Computed values

With RPBE-D3//r2SCAN+rVV10, we obtain for GeH4 adsorbed on Si(111), with one Cl on each top Si atom (coverage 0.87 per nm², intact) (remark: not checked against measurements) an adsorption energy (negative if bound) of -0.15 eV. Calculations on HI(ad) on a Ru(0001) slab preloaded with 1.9 C5H4Et groups per nm² (1.59 nm² cell) with r2SCAN+rVV10//rev-vdW-DF2 (remark: the same calculation in rev-vdW-DF2 missed its lab check on clean surfaces) yield an adsorption energy (negative if bound) of -0.80 eV. Calculations on C2H6 on a free-standing WS2 monolayer (coverage 0.72 per nm², intact) with HSE06-D3//r2SCAN+rVV10 (remark: not checked against measurements) yield an adsorption energy (negative if bound) of -0.29 eV. With rev-vdW-DF2, we obtain for adsorbed WCl5 on bare Cu(100) (coverage 0.99 per nm², intact) (remark: the same calculation in r2SCAN+rVV10 missed its lab check) an adsorption energy (negative if bound) of -2.54 eV. With r2SCAN+rVV10//rev-vdW-DF2, we obtain for MoO2Cl2(ads) on Al-precovered Mo(110) with an Al areal density of 14.3 × 10^14 cm⁻² (1.12 nm² cell) (remark: the same calculation in rev-vdW-DF2 missed its lab check on clean surfaces; it may split as it lands) an adsorption energy (negative if bound) of -4.68 eV and a change in adsorption energy from the clean surface (positive if weaker) of 0.89 eV. With optB88-vdW//rev-vdW-DF2, we obtain for CH3 on Al-terminated Al3Ti(110) with 3.6 preadsorbed CH3CH(CH3)O per nm² (1.4 nm² cell) (remark: the same calculation in rev-vdW-DF2 missed its lab check on clean surfaces) an adsorption energy (negative if bound) of -1.97 eV and a change in adsorption energy from the clean surface (positive if weaker) of -0.02 eV. Calculations on HCHO adsorbed on Rh(111) precovered with 2.5 Me-amd per nm² (1.57 nm² cell, Me-amd: N,N'-dimethylacetamidinate) with RPBE//rev-vdW-DF2 (remark: the same calculation in rev-vdW-DF2 missed its lab check on clean surfaces) yield an adsorption energy (negative if bound) of -0.21 eV. With r2SCAN+rVV10, we obtain for Si(OEt)4 adsorbed on bare monoclinic HfO2(001) (coverage 0.95 per nm², intact) (remark: not checked against measurements; partly dissociated, with a bond stretched by over 18%; the surface is metastable, as it has a lower form; at best metastable, as a reacted form is lower in r2SCAN+rVV10) an adsorption energy (negative if bound) of -3.65 eV. With RPBE//rev-vdW-DF2, we obtain for Al(CH3)3 adsorbed on Al-terminated θ-CuAl2(001) precovered with 2.2 Me-amd per nm² (1.83 nm² cell, Me-amd: N,N'-dimethylacetamidinate) (remark: the same calculation in rev-vdW-DF2 missed its lab check on clean surfaces; the layer has a lower arrangement that the search missed) an adsorption energy (negative if bound) of 0.49 eV. With HSE06-D3//r2SCAN+rVV10, we obtain for NO adsorbed on bare wurtzite ZnO(10-10) (coverage 0.75 per nm², intact) (remark: not checked against measurements) an adsorption energy (negative if bound) of -0.40 eV. With rev-vdW-DF2, we obtain for atomic Cl adsorbed on Co/Si-terminated CoSi(100) precovered with 3.2 Me-amd per nm² (1.56 nm² cell, Me-amd: N,N'-dimethylacetamidinate) (remark: this method missed its lab check on clean surfaces; the layer rearranges into a lower form than its reference) an adsorption energy (negative if bound) of -3.63 eV. With HSE06-D3//r2SCAN+rVV10, we obtain for CoCp2 adsorbed on bare GaN(10-10) (coverage 1.01 per nm², intact) (remark: not checked against measurements; partly dissociated, with a bond stretched by over 18%) an adsorption energy (negative if bound) of -1.78 eV. With r2SCAN+rVV10//rev-vdW-DF2, we obtain for Co(tmeda)Cl2 adsorbed on Si-terminated CoSi2(111) precovered with 6.1 I per nm² (1.49 nm² cell, tmeda: tetramethylethylenediamine) (remark: the same calculation in rev-vdW-DF2 missed its lab check on clean surfaces; an adsorbed state may be short-lived) an adsorption energy (negative if bound) of -0.08 eV. Calculations on RhCl(CO)2 adsorbate on RhSi(011) in the MnP structure type (axis setting b < a < c), Si-terminated and precovered with 7.6 Cl atoms per nm² (1.58 nm² cell) with RPBE//rev-vdW-DF2 (remark: the same calculation in rev-vdW-DF2 missed its lab check on clean surfaces; the layer rearranges into a higher form than its reference, and a lower one may exist; an adsorbed state may be short-lived) yield an adsorption energy (negative if bound) of 0.66 eV. Calculations on GaEt3 adsorbed on 4H-SiC(0001), with one H on each top Si atom (coverage 1.02 per nm², intact) with ωB97M-V//r2SCAN+rVV10 (remark: not checked against measurements) yield an adsorption energy (negative if bound) of -0.71 eV. Calculations on HI adsorbed on Al-terminated RuAl(100) precovered with 13.0 O per nm² (1.07 nm² cell) with optB88-vdW//rev-vdW-DF2 (remark: the same calculation in rev-vdW-DF2 missed its lab check on clean surfaces; the surface itself rearranges; the layer rearranges into a lower form than its reference; the layer has a lower arrangement that the search missed; may include a further rebuilding of the surface) yield an adsorption energy (negative if bound) of -0.40 eV and a change in adsorption energy from the clean surface (positive if weaker) of -0.01 eV. Calculations on NbBr5 on Si-terminated NbSi2(10-12) with 16.9 Nb atoms per nm² preadsorbed (1.53 nm² cell) with rev-vdW-DF2 (remark: this method missed its lab check on clean surfaces; the surface itself rearranges; a bond is so stretched that an adsorbate may be little more than its pieces; the layer rearranges into a lower form than its reference; an adsorbed state may be short-lived; it may split as it lands; the layer is metastable) yield an adsorption energy (negative if bound) of -6.65 eV. Calculations on BCl3/Ge(111):H, with each top-layer Ge bonded to a single H (coverage 0.80 per nm², intact) with ωB97M-V//r2SCAN+rVV10 (remark: not checked against measurements) yield an adsorption energy (negative if bound) of -0.31 eV. With RPBE//rev-vdW-DF2, we obtain for HCOOH adsorbed on Ir(111) precovered with 7.8 Cl per nm² (1.03 nm² cell) (remark: the same calculation in rev-vdW-DF2 missed its lab check on clean surfaces; the search may have missed a lower arrangement of the layer) an adsorption energy (negative if bound) of 0.06 eV. With rev-vdW-DF2//r2SCAN+rVV10, we obtain for pyridine adsorbed on InP(100)-(2×2), ending in P dimers with one H each (coverage 0.72 per nm², intact) (remark: not checked against measurements) an adsorption energy (negative if bound) of -0.61 eV. With RPBE//rev-vdW-DF2, we obtain for SiH4 adsorbed on Ni/Si-terminated NiSi(111) precovered with 2.6 PF3 per nm² (1.16 nm² cell) (remark: the same calculation in rev-vdW-DF2 missed its lab check on clean surfaces) an adsorption energy (negative if bound) of 0.31 eV and a change in adsorption energy from the clean surface (positive if weaker) of 0.18 eV. Calculations on adsorbed SiH2I2 on a bare β-Si3N4 (0001) surface (coverage 0.67 per nm², intact) with ωB97M-V//r2SCAN+rVV10 (remark: not checked against measurements; the surface is metastable, as it has a lower form; at best metastable, as a reacted form is lower in r2SCAN+rVV10) yield an adsorption energy (negative if bound) of -1.47 eV. With RPBE-D3//r2SCAN+rVV10, we obtain for InMe3 adsorbed on AlN(10-10), with one NH2 on each top Al and one H on each top N (coverage 1.08 per nm², intact) (remark: not checked against measurements) an adsorption energy (negative if bound) of -0.90 eV. With rev-vdW-DF2//r2SCAN+rVV10, we obtain for RuCp2 adsorbed on bare monoclinic WO3(001) (coverage 0.92 per nm², intact) (remark: not checked against measurements; the gap nearly closes, so it's sensitive to the cell and method) an adsorption energy (negative if bound) of -0.88 eV. Calculations on AlH2(iPr-amd) adsorbed on Al-terminated Ni2Al3(10-11) (iPr-amd: N,N'-diisopropylacetamidinate) with RPBE//rev-vdW-DF2 (remark: the same calculation in rev-vdW-DF2 missed its lab check) yield an adsorption energy (negative if bound) of -0.20 eV and a formation energy (against Al(s), CH4(g), NH3(g) and H2(g)) of 7.74 eV. With rev-vdW-DF2//r2SCAN+rVV10, we obtain for Zr(NEtMe)4 adsorbed on bare rutile SnO2(110) (coverage 0.58 per nm², intact) (remark: not checked against measurements; the gap nearly closes, so it's sensitive to the cell and method; depends on the slab's thickness; at best metastable, as a reacted form is lower in r2SCAN+rVV10) an adsorption energy (negative if bound) of -2.92 eV. Calculations on acetylacetone (enol) adsorbed on bare tetragonal W2N(001), of the β-Mo2N type (coverage 0.68 per nm², intact) with r2SCAN+rVV10 (remark: this method missed its lab check; the surface is metastable, as it has a lower form) yield an adsorption energy (negative if bound) of -3.91 eV. With RPBE//rev-vdW-DF2, we obtain for TaCl5 on Al-terminated Al3Ta(110) with 7.2 Cl atoms per nm² preadsorbed (1.4 nm² cell) (remark: the same calculation in rev-vdW-DF2 missed its lab check on clean surfaces; the surface itself rearranges; the layer rearranges into a lower form than its reference; may include a further rebuilding of the surface) an adsorption energy (negative if bound) of 0.30 eV. With HSE06-D3//r2SCAN+rVV10, we obtain for octafluorocyclobutane adsorbed on hydroxylated bixbyite Y2O3(111), with 3.1 bridging OH per nm² (coverage 0.52 per nm², intact) (remark: not checked against measurements) an adsorption energy (negative if bound) of -0.48 eV. With optB88-vdW//rev-vdW-DF2, we obtain for Si2Cl6 at Si-terminated MoSi2(112) (tetragonal polymorph) precovered by 3.2 PF3 per nm² (1.24 nm² cell) (remark: the same calculation in rev-vdW-DF2 missed its lab check on clean surfaces; an adsorbed state may be short-lived) an adsorption energy (negative if bound) of -0.89 eV and a change in adsorption energy from the clean surface (positive if weaker) of -0.16 eV. Calculations on CH3CH2CH3 adsorbed on the Al-terminated NiAl(100) surface with RPBE//rev-vdW-DF2 (remark: the same calculation in rev-vdW-DF2 missed its lab check) yield an adsorption energy (negative if bound) of 0.14 eV and a formation energy (against CH4(g) and H2(g)) of 1.74 eV. Calculations on atomic Cl adsorbed on Al/Co-terminated CoAl(110) precovered with 3.3 CH3CH(CH2)CH3 per nm² (0.91 nm² cell) with r2SCAN+rVV10//rev-vdW-DF2 (remark: the same calculation in rev-vdW-DF2 missed its lab check on clean surfaces; the slab's lower magnetic state isn't used) yield an adsorption energy (negative if bound) of -4.15 eV and a change in adsorption energy from the clean surface (positive if weaker) of -0.16 eV.